We ran LAK on r2SCAN geometries on an O atom (neighbours Ga at 1.81 Å (which has 4 O), In at 2.05 Å (6 O), In at 2.09 Å (3 O); 3.72 Å from the defect) at an O vacancy holding one H (charge 0; as H on metal; the missing O was bonded to 2 In and 1 Ga; nearest metals Ga at 1.8 Å, In at 2.2 Å, In at 2.3 Å, Ga at 3.0 Å and Ga at 3.4 Å) in amorphous In-Ga-O with In:Ga = 1:2 (remark: not checked against measurements; a learned potential made the glass; this form is never the stable one in HSE06) and found that its oxygen-17 isotropic hyperfine coupling (HFC) is -72.0 MHz, its ¹⁷O hyperfine principal value (smallest in magnitude) is -58.0 MHz, its intermediate-magnitude principal value of the ¹⁷O hyperfine tensor is -59.0 MHz and its largest-magnitude ¹⁷O A-tensor principal component is -98.0 MHz.
When the transition state of the gas-phase abstraction Ir(MeCp)(cod) + H → Ir(cyclo[C(CH2)CHCHCHCH])(cod) + H2 (doublet path; cod: 1,5-cyclooctadiene) is calculated with ωB97X-D3(BJ), the r_C–H (breaking bond) is 1.31 Å, the MBO of the breaking C–H bond is 0.54, the hydrogen–hydrogen separation in the developing bond is 0.98 Å and the Mayer bond order of the nascent H–H bond is 0.45.
When the cleavage of the Ge–O bond by HCl in water for the GeF3-OGe(OH)3 cluster model of GeO2 (3 further explicit waters, etchant at 1 mol/L, its parts already together, associative path) is calculated with ωB97M-V/C-PCM//B3LYP-D4 (remark: this method missed its lab check; in ωB97M-V/SMD it lies below a neighboring minimum, so is no barrier from that side), the Gibbs free energy change at 25 °C from the isolated reactants to the third transition state (transfer of hydrogen) is -33.9 kJ mol⁻¹.
We ran transition-state theory on r2SCAN+rVV10 on the reaction N-H* + MoF6 → N-MoF5* + HF at a full inhibitor layer of acetic acid (bound by AcOH + NH2* → C2H3O2* + NH3; 4.3 per nm²) on amorphous Si3N4 with 4.3×10¹⁴ cm⁻² NH2 and 4.3×10¹⁴ cm⁻² NH (1.16 nm² cell, gas at 10 Pa) (remark: not checked against measurements; its edge-sharing tetrahedra may be unusually reactive; one patch of a glass that a learned potential made; the slab has a lower form; with estimated vibrations) and found that its log10 of the site-normalized net reaction rate in s⁻¹ at 250 °C, with competing channels neglected is -4.3, its log10 of the site-normalized net reaction rate in s⁻¹ at 400 °C, with competing channels neglected is -3.4 and its log10 of the site-normalized net reaction rate in s⁻¹ at 550 °C, with competing channels neglected is -2.8.